First-principles data

Task: estimate the r²SCAN on r²SCAN+rVV10 geometries result for an O atom (bonded to C; one of 3 alike) of intact adsorbed dicobalt hexacarbonyl tert-butylacetylene on bare monoclinic ZrO2(-111) (coverage 0.75 per nm²) (remark: at best metastable, as a reacted form is lower).
Answer: Bader charge of O (ground state) -1.21 e and range of the initial-state O 1s shifts over the like atoms (highest less lowest) 0.23 eV

Q: What does r²SCAN give for the Sn$_{\mathrm{Hf}}$–Li$_{\mathrm{i}}$ complex in monoclinic hafnia [P2$_{1}$/c] (charge -1, atom: O with 1 Li at 1.93 Å and 3 Hf at 2.14 to 2.25 Å, 1.9 Å from the defect)?
A: The Bader charge of O (ground state) is -1.37 e and the change in the Bader charge of O (from the perfect crystal) is -0.02 e.

Q: What does r²SCAN give for Li on Ga's site next to Li on Ga's site in β-Ga2O3 [C2/m] (charge 0, on the Ga site with 4 O at 1.84 to 1.87 Å, atom: O with 1 O at 1.50 Å, 2 Ga at 1.96 to 2.14 Å and 1 Li at 2.05 Å, 2.1 Å from the defect)?
A: The Bader charge of O (ground state) is -0.71 e and the change in the Bader charge of O (from the perfect crystal) is 0.59 e.

Task: estimate the r²SCAN on r²SCAN+rVV10 geometries result for an O atom (bonded to H and O; donating an H bond to F) of intact adsorbed H2O2 on F/a-Al$_{2}$O$_{3}$ at 7.2 F atoms nm⁻² (adsorbed at a surface density of 0.90 × 10¹⁴ per cm²) (remark: one small patch, and a learned potential made the glass; the surface is metastable, as it has a lower form; a bond of the surface opens).
Answer: Bader charge of O (ground state) -0.56 e